Calculated properties

1. bare TiN(100), tricarbonyl(cycloheptatriene)molybdenum adsorbed on a full inhibitor layer of ethanol (bound by EtOH → C2H5O* + ½ H2; 6.7 per nm²), 1.78 nm² cell: rev-vdW-DF2//r2SCAN+rVV10 (remark: not checked against measurements; its electronic state is in doubt) molecular adsorption energy (negative if bound) -0.41 eV
2. amorphous HfO₂ film surface with an areal OH density of 6.7/nm², tris(cyclopentadienyl)lanthanum adsorbed on a full inhibitor layer of aniline (bound by aniline + OH* → C6H6N* + H2O; 4.2 per nm²), supercell area of 1.19 nm²: ωB97M-V//r2SCAN+rVV10 (remark: not checked against measurements; one patch of a glass that a learned potential made) molecular adsorption energy (negative if bound) -1.14 eV
3. amorphous SiO2 with 4.1 OH per nm², Co(CO)3(NO) adsorbed on a full inhibitor layer of (dimethylamino)trimethylsilane (bound by SiMe3(NMe2) + H* → SiC3H9* + C2H7N; 2.8 per nm²), less one molecule per cell,, 1.45 nm² cell: optB88-vdW//r2SCAN+rVV10 (remark: not checked against measurements; one patch of a glass that a learned potential made; the slab has a lower form) molecular adsorption energy (negative if bound) -0.73 eV
4. clean W(110) surface, tris(cyclopentadienyl)lanthanum adsorbed on a full inhibitor layer of aniline (bound by aniline → C6H6N* + ½ H2; 2.7 per nm²), supercell area of 1.48 nm²: rev-vdW-DF2//r2SCAN+rVV10 (remark: not checked against measurements) molecular adsorption energy (negative if bound) -0.99 eV